DFT results

According to MN15, a neutral Cs interstitial in CsPbBiCl6 [P312] (27-atom cell) has a theoretical widest gap near the Fermi level of 4.235 eV, a net spin moment of the cell of 1 μB and a largest spin moment on one atom of 0.124 μB.
At the BEEF-vdW level, rhombohedral Y$_8$CuAs$_3$Te$_4$ [R$\bar{3}$m, no. 166] shows a theoretical gap between filled and empty levels of 0.000 eV.
According to r2SCAN meta-GGA, hexagonal Ru$_2$Co [P$\bar{6}$m2, no. 187] has a magnetic moment of 0.54 μB per atom.
According to r2SCAN meta-GGA, rutile-type ruthenium oxide has a density of states within about 0.4 eV of the Fermi level of 0.598 states/eV per atom.